When the (001) face of ZnSb₂ in #14 (8.6-Å-thick slab) is calculated with r2SCAN, the computed minimum direct band gap is 0.995 eV.
We ran LDA on VIr₃ in #194 (remark: doubtful: it includes the strain energy of another functional's geometry) and found that its formation enthalpy is -0.5 eV per atom.
We ran r2SCAN on the (110) face of FePt₂Au in #123 (3.9-Å-thick slab) and found that its WF is 5.2 eV.
When the point defect Zr_In× in Zr₃InCN in #164 (relative to the pure elements, supercell of 36 atoms) is calculated with HSE06 (remark: doubtful: it includes the strain energy of another functional's geometry), the defect formation energy is 1.4 eV.